{"formula": "L12 Fe3Ni", "sg": "Pm-3m", "case": "(111) surface, 6.2 Å film", "xc": "GGA-PBEsol", "remark": "doubtful: it includes the strain energy of another functional's geometry", "surface energy [J/m2]": 2.52}
{"formula": "In2AlP2Sb", "sg": "P-3m1", "case": "(11-20) surface, 5.7 Å film", "xc": "r²SCAN", "surface energy [J/m2]": 0.61}
{"formula": "Ba2PdO3(100)", "sg": "Immm", "case": "7.7 Å film", "xc": "GGA-PBE", "surface energy [J/m2]": 0.82}
{"formula": "InAlNSb(11-20)", "sg": "P3m1", "case": "9.7 Å film", "xc": "PET-OMAD-S (machine-learned potential)", "surface energy [J/m2]": 0.18}
{"formula": "VSe(11-20)", "sg": "P63/mmc", "case": "7.3 Å film", "xc": "r²SCAN+rVV10", "remark": "not the ground state; doubtful: it includes the strain energy of another functional's geometry", "surface energy [J/m2]": 1.20}
{"formula": "body-centered cubic Ta(110)", "case": "7.0 Å film", "xc": "GGA-PBEsol", "surface energy [J/m2]": 2.60, "measured": "Ta (bcc, Im-3m): mean surface energy = 2.8 J/m²"}
{"formula": "ZrTaC2(11-20)", "sg": "R-3m", "case": "8.0 Å film", "xc": "PET-OMAD-S (machine-learned potential)", "surface energy [J/m2]": 3.55}
{"formula": "rutile VO2", "sg": "P42/mnm", "case": "(001) surface, 8.2 Å film", "xc": "PW91", "remark": "doubtful: it includes the strain energy of another functional's geometry", "surface energy [J/m2]": 0.91}
{"formula": "SrSnSe2(11-20)", "sg": "R-3m", "case": "4.4 Å film", "xc": "PET-MAD-S 1.6 (machine-learned potential)", "surface energy [J/m2]": 0.34}
{"formula": "Ca2WN2(010)", "sg": "C2/m", "case": "7.8 Å film", "xc": "PET-MAD-S 1.6 (machine-learned potential)", "surface energy [J/m2]": 1.00}
{"formula": "Ta2NbRu3(110)", "sg": "P4/mmm", "case": "8.6 Å film", "xc": "PET-OMat-S (machine-learned potential)", "surface energy [J/m2]": 2.20}
{"formula": "ScAlSb2(11-20)", "sg": "R3m", "case": "6.7 Å film", "xc": "SCAN", "remark": "doubtful: it includes the strain energy of another functional's geometry", "surface energy [J/m2]": 0.68}
{"formula": "SrZn2N2(11-20)", "sg": "P-3m1", "case": "7.1 Å film", "xc": "GGA-PBE", "surface energy [J/m2]": 0.98}
{"formula": "FeMn(101)", "sg": "P4/mmm", "case": "4.0 Å film", "xc": "MEAM (force field)", "surface energy [J/m2]": 1.64}
{"formula": "AuInSn(0001)", "sg": "R-3m", "case": "22.9 Å film", "xc": "PBE+D3(BJ)", "remark": "doubtful: it includes the strain energy of another functional's geometry", "surface energy [J/m2]": 0.71}
{"formula": "marcasite-type RuSb2(100)", "sg": "Pnnm", "case": "15.0 Å film", "xc": "GGA-PBE", "surface energy [J/m2]": 1.60}